{"compound": "rhombohedral In4NP2As", "space_group": "R3m", "system": "(11-20) slab, 6.1 Å thick layer", "method": "RPBE", "remark": "doubtful: it includes the strain energy of another functional's geometry", "E_surf [J/m2]": 0.38}
{"compound": "4H-Ge", "space_group": "P63/mmc", "system": "neutral Ge interstitial, 32-atom cell, from the pure elements", "method": "DFT (PBEsol)", "remark": "doubtful", "E_f [eV]": 2.41}
{"compound": "BaAgO2", "space_group": "Cmcm", "system": "(001) surface, 4.4 Å film", "method": "PET-OMAD-S (machine-learned potential)", "E_surf [J/m2]": 0.77}
{"compound": "orthorhombic CoNi3GeSi3", "space_group": "Imm2", "method": "MACE-MPA-0 (machine-learned potential)", "ΔHf [eV per atom]": -0.38}
{"compound": "AlCl3", "space_group": "C2/m", "system": "neutral Cl vacancy (site 2 of 2), under +2.4% of biaxial strain in the (001) plane, 32-atom cell, Cl-rich", "method": "r²SCAN+rVV10", "remark": "doubtful: it includes the strain energy of another functional's geometry", "E_f [eV]": 4.50}
{"compound": "ZrTi3O8", "space_group": "Cmmm", "method": "r²SCAN0", "calculated E_gap [eV]": 4.50}
{"compound": "Y3InN4", "space_group": "Pm-3m", "method": "r2SCAN meta-GGA", "maximum zone-centre phonon frequency ω_max of the modelled cell [cm⁻¹]": 447.8, "E_mix (ref. YN and InN, both Fm-3m) [meV/atom]": 27.35}
{"compound": "orthorhombic ZrSi2O6", "space_group": "C222", "method": "rigid-ion Morse (force field)", "volume [A^3/atom]": 17.7}
{"compound": "monoclinic KSbSe2", "space_group": "P2/c", "system": "substitutional bismuth impurity at the selenium site (Bi_Se) (site 2 of 2), 1-in-16 replacement", "method": "DFT (PBE)", "ΔE_sub [eV]": 2.08}
{"compound": "KNaTaNbO6", "space_group": "Pmmm", "method": "AM05", "ΔHf [eV per atom]": -2.54}
{"compound": "Al2AsSb", "space_group": "R3m", "system": "Zn substituting for Al (next to 3 As and 1 Sb), 1 in 16", "method": "DFT (PBE)", "remark": "doubtful: it includes the strain energy of another functional's geometry", "ΔE_sub [eV]": 0.67}
{"compound": "orthorhombic dicobalt phosphide", "system": "(001) slab, 6.5 Å thick layer", "method": "DFT (PBE)", "workfunction [eV]": 4.69}
{"compound": "trigonal PbSbAsO6", "space_group": "P312", "system": "(11-20) slab, 7.8 Å thick layer", "method": "MACE-MPA-0 (machine-learned potential)", "E_surf [J/m2]": 0.75}
{"compound": "triclinic Zn6Se3Te2S", "space_group": "P1", "method": "DFT (PBEsol)", "B0 [GPa]": 67}
{"compound": "Si2GeN4", "space_group": "P21/m", "system": "C substituting for N (site 2 of 4), 1 in 16", "method": "DFT (PBE)", "total magnetization of the cell [μ_B]": 0.999, "maximum spin magnetic moment on a single atom [μ_B]": 0.353}
{"compound": "Pb3BrCl5", "system": "freestanding sheet", "method": "DFT (PBE)", "remark": "doubtful: the cell and its end members may not have kept one structure", "mixing enthalpy ΔH_mix with respect to PbBr2 and PbCl2 in the same 2D structure [meV/atom]": 0.276}
{"compound": "Sr2AlGaSi2H2", "space_group": "Pm", "method": "r2SCAN meta-GGA", "E_mix (ref. SrAlSiH and SrGaSiH, both P3m1) [meV/atom]": 2.024}
{"compound": "rhombohedral FeBr3 (iron(III) bromide)", "space_group": "R-3", "system": "freestanding sheet, 1 layer thick", "method": "DFT-LDA", "maximum spin magnetic moment on a single atom [μ_B]": 3.656}
{"compound": "trigonal Pb3Si2GeC6", "space_group": "P31m", "method": "DFT (PBEsol)", "volume [A^3/atom]": 14.2}
{"compound": "rhombohedral Hf3Zr2N5", "space_group": "R-3m", "system": "neutral nitrogen-site vacancy (V_N) (next to 6 Zr), 30-atom supercell", "method": "DFT (PBE)", "near-Fermi-level density of states (DOS, window half-width ≈ 0.4 eV) [states/eV per atom]": 0.322}
{"compound": "tetragonal Ba2HfZrO6", "space_group": "P4/mmm", "system": "neutral lithium interstitial (Li_i), 30-site supercell, all Δμ = 0 relative to the elemental phases", "method": "DFT (PBEsol)", "E_f [eV]": 1.69}
{"compound": "trigonal Mg2PCl", "space_group": "P3m1", "system": "neutral phosphorus-site vacancy (V_P), 36-site supercell, all Δμ = 0 relative to the elemental phases", "method": "PBE+D3", "remark": "doubtful: it includes the strain energy of another functional's geometry", "E_f [eV]": 3.74}
{"compound": "MnWSi2", "space_group": "Amm2", "system": "(010) surface, 7.5 Å film", "method": "DFT (PBEsol)", "remark": "doubtful", "workfunction [eV]": 4.68}
{"compound": "tetragonal Se3S5", "space_group": "I4/mmm", "method": "r²SCAN+rVV10", "remark": "doubtful: it includes the strain energy of another functional's geometry", "ΔHf [eV per atom]": 0.39}
{"compound": "monoclinic MnBiS2Cl", "space_group": "C2/m", "system": "neutral sulfur-on-chlorine antisite defect (S_Cl), 30-site supercell, all Δμ = 0 relative to the elemental phases", "method": "DFT (PBEsol)", "E_f [eV]": 0.93}
{"compound": "hexagonal ThCu2", "space_group": "P6/mmm", "system": "substitutional cobalt impurity at the copper site (Co_Cu), 16.7% Co-doped", "method": "r2SCAN meta-GGA", "a-axis lattice constant [angstrom]": 4.263, "unit-cell edge length c [angstrom]": 3.623, "average distance from the impurity site to the 3 nearest atoms [angstrom]": 2.477, "relative change in volume per atom [%]": -0.860}
{"compound": "orthorhombic Ta2WCN2", "space_group": "Amm2", "system": "(010) slab, 13.8 Å thick layer", "method": "PET-OMAD-S (machine-learned potential)", "E_surf [J/m2]": 3.27}
{"compound": "monoclinic LaTaO4 (lanthanum tantalate)", "space_group": "P2/c", "system": "(010) slab, 17.0 Å thick layer", "method": "vdW-DF-cx", "remark": "doubtful: it includes the strain energy of another functional's geometry", "E_surf [J/m2]": 0.84}
{"compound": "Bi2Sb2SeSTe4", "system": "sheet", "method": "SCAN", "hole effective mass mh* harmonically averaged over directions [m₀]": 0.425, "mixing enthalpy ΔH_mix with respect to BiSbSeTe2 and BiSbSTe2 in the same 2D structure [meV/atom]": 2.046}
{"compound": "trigonal Sn2GeSi", "space_group": "P3m1", "method": "TPSS", "near-Fermi-level density of states (DOS, window half-width ≈ 0.4 eV) [states/eV per atom]": 0.141}
{"compound": "orthorhombic SnGeO4", "space_group": "Cmmm", "system": "(100) slab, 12.9 Å thick layer", "method": "TPSS", "EA [eV]": 7.10}
{"compound": "monoclinic HfZrO4 (HZO)", "space_group": "Pc", "system": "neutral hafnium-site vacancy (V_Hf), 24-atom supercell", "method": "r2SCAN meta-GGA", "total magnetization of the cell [μ_B]": 4, "maximum spin magnetic moment on a single atom [μ_B]": 0.734}